DFT results

We ran PET-OMat-S (machine-learned potential) on Ag$_2$CuAl$_9$ (space group P4/mmm) ((001) plane strained biaxially by +2.4%) and found that its cell volume per atom is 16.6 Å^3/atom.